formula  space group  case  functional  result
Ru (ruthenium)  P6_3/mmc  Ta substituting for Ru at an ⟨a⟩-type edge dislocation on the prismatic plane, Burgers vector 1/3⟨11-20⟩, line along [0001], glide plane (1-100), one defect per 8.5 Å of line  DFT (PBEsol)  Ta nearest-neighbour distance in bulk 2.66 Å; q_Löwdin(Ta), bulk 0.14 e
Rh (rhodium metal)  Fm-3m  substitutional Ta on the Rh site at the 1/2⟨110⟩ 60° dislocation, Burgers vector 1/2⟨110⟩, line along ⟨110⟩, glide plane (111), one defect per 8.0 Å of line  DFT (PBEsol)  distance between Ta and its closest neighboring atom at the core 2.64 Å; Löwdin Q(Ta), core site 0.27 e; distance from the dislocation core center to the most stable site 4.9 Å; excess Voronoi volume of its most stable site in the clean dislocation core 4.4 %